DFT results

- first intermediate (IM1) of the aqueous Si(OH)3-OSiH3 + HF reaction (Si–O cleavage, SiO2 cluster model), 1 further explicit water, etchant at 1 mol/L, associative path; at this point: adduct: B3LYP-D4/C-PCM Si-O distance (bond to the leaving group) 1.653 Å, Si-F distance (new bond) 1.700 Å, angle between the new bond and the bond to the leaving group 95 degrees